At the r²SCAN+U level, monoclinic CsMoO(P2O7) (P21/c) shows a mean Mo spin moment together with the spin it induces in its surroundings of 1 μ_B.
At the r²SCAN level, tetragonal LaMgIn5 (P4/mmm) shows a lanthanum electric field gradient (Vzz) of -3.49 ×10²¹ V/m², an EFG asymmetry parameter η at the La site of 0.00, a modulus of the lanthanum nuclear quadrupole coupling e²Qq/h of 17.4 MHz, a highest La NQR frequency of 3.73 MHz, a magnesium electric field gradient (Vzz) of -0.38 ×10²¹ V/m² and an EFG asymmetry parameter η at the Mg site of 0.00.
According to r²SCAN, Zr2FeH5 (P4/ncc) has an E_form of -0.4 eV atom⁻¹.
According to r²SCAN, rhombohedral ZrNiAl2 (R-3m) has a (ρλ)_max (worst transport axis) of 20.6 ×10⁻¹⁶ Ω m² and a spin polarization of the current of 25 %.